Simulation summary

With r2SCAN on HSE06 geometries, we obtain for an oxygen divacancy (Va_O–Va_O) in alpha-quartz GeO₂ (charge -1, spin 1/2, about C2 symmetry, nucleus: Ge with 2 O at 1.83 Å, with the most spin) a germanium-73 quadrupole coupling constant (QCC) of 36.6 MHz and an atomic spin population (Voronoi partitioning) of 0.227 electrons. With PBEsol on r2SCAN geometries, we obtain for an extra Ni atom in amorphous Si3N4 (charge +1, Fermi level at mid-gap, mean over cells' lowest sites) (remark: not checked against measurements; a learned potential made the glass; the guest binds to a flaw of the glass in some cells) an E_sol (ref. bulk Ni) of 1.47 eV and an insertion energy relative to an isolated Ni atom of -3.98 eV. With scalar-relativistic MP2, we obtain for an isolated pair of neutral Al and Ga atoms (lowest electronic state found, classical scattering by the repulsive part of the potential, by centre-of-mass energy) (remark: not checked against measurements) a σ_m at 100 eV of 3.02 Å², a σ_m at 300 eV of 1.78 Å², a σ_m at 1000 eV of 0.884 Å² and a σ_m at 3000 eV of 0.407 Å². Calculations on an N atom (bonded to 3 Si at 1.70 to 2.04 Å; 2.0 Å from the defect's centre; 1.8 Å into the amorphous Si3N4 from the interface at the N face (000-1) of Al0.25Ga0.75N) at a Si dangling bond (backed by three N) (charge -1; 1.0 Å into the amorphous Si3N4 from the interface at the N face (000-1) of Al0.25Ga0.75N) in a stack of Si3N4 on the polar faces of Al0.25Ga0.75N with r2SCAN ΔSCF on HSE06 geometries (remark: atoms' shifts narrowly missed their lab check; one small model of the interface) yield a N 1s CLS vs. the same atom with the defect absent of -1.27 eV.